Calculated properties

ordered KBr<sub>0.25</sub>Cl<sub>0.75</sub> [Im-3m, No. 229]; PET-OMat-S (machine-learned potential); transverse speed of sound in a polycrystal: 1.828 km/s; elastic Debye temperature: 196.8 K
ordered Mg<sub>2</sub>Si<sub>0.25</sub>Ge<sub>0.75</sub> [Pm-3m, No. 221]; PBE; transverse speed of sound in a polycrystal: 3.960 km/s; elastic Debye temperature: 464.2 K
Ag1 Au1 Hg1 Si1 Te4 [I-4, No. 82]; PET-OMAD-S (machine-learned potential); transverse speed of sound in a polycrystal: 1.413 km/s; elastic Debye temperature: 151.6 K
NaLi5MnCl8 [Immm]; MACE-MPA-0 (machine-learned potential); transverse speed of sound in a polycrystal: 2.727 km/s; elastic Debye temperature: 334.3 K
ordered Zn<sub>0.125</sub>Cd<sub>0.875</sub>S<sub>0.25</sub>Se<sub>0.25</sub>Te<sub>0.5</sub> [Pm, No. 6]; PET-OMat-S (machine-learned potential); transverse speed of sound in a polycrystal: 1.701 km/s; elastic Debye temperature: 180.6 K
Cs<sub>4</sub>MnCoS<sub>4</sub> (cesium manganese cobalt sulfide) [I222, No. 23]; MACE-MPA-0 (machine-learned potential); transverse speed of sound in a polycrystal: 1.356 km/s; elastic Debye temperature: 140.8 K
Lu2TaNbO8 [P2]; MACE-MPA-0 (machine-learned potential); transverse speed of sound in a polycrystal: 2.527 km/s; elastic Debye temperature: 361.0 K
ordered GaAs<sub>0.25</sub>P<sub>0.75</sub> [P-43m, No. 215]; PBE+D3; transverse speed of sound in a polycrystal: 3.389 km/s; elastic Debye temperature: 402.2 K